HSE06 hybrid DFT run on C3H4KN3OS3 [P-1, triclinic], (011) surface plane, H (out of HN) termination above S (out of HS), H (out of HS), N (out of HN) and C, from the bulk band edges finished: IP = 6.20 eV
r2SCAN meta-GGA run on BaCuN [C2/c, monoclinic], (001) surface plane, a half layer of Ba termination above Ba and N finished: perpendicular relaxation of the outermost barium atoms away from the slab's central plane = -0.01 Å
HSE06 hybrid DFT run on YTa3N6 [P2_1/m, monoclinic], (10-3) surface plane, N termination above N and N, from the bulk band edges finished: IP = 5.96 eV
r²SCAN with HSE06 band edges run on KErO2 [R-3m, rhombohedral], erbium on the potassium site, in the growth that favours it most (remark: further charges may be stable) finished: formation energy ΔE_f with the Fermi level at the center of the bandgap = 0.56 eV
HSE06 hybrid DFT run on HgZnSe2 [Pna2_1, orthorhombic], selenium on the zinc site finished: (+2/+1) charge transition level above the VBM = 0.29 eV, (+2/+1) charge transition level below the CBM = 0.78 eV, (+1/0) charge transition level above the VBM = 0.37 eV, (+1/0) charge transition level below the CBM = 0.70 eV
r²SCAN with HSE06 band edges run on CaGa2Se4 [Fddd, orthorhombic], substitutional vanadium impurity at the gallium site, site 32h at 0.08 0.3 0.25, in the growth that favours it most finished: ΔE_f(q = -4) with the Fermi energy at the VBM = 12.14 eV
r²SCAN+rVV10 with HSE06 band edges run on KTbS2 [R-3m, rhombohedral], substitutional chlorine impurity at the sulfur site, in the growth that favours it most finished: ΔE_f(q = +1) with the Fermi energy at the VBM = -2.00 eV, ΔE_f(q = 0) with the Fermi energy at the VBM = 1.14 eV
r2SCAN meta-GGA run on La2Mn2O3Se2 [I4/mmm, tetragonal], (101) surface plane, La termination above O, from the bulk band edges finished: IP = 2.89 eV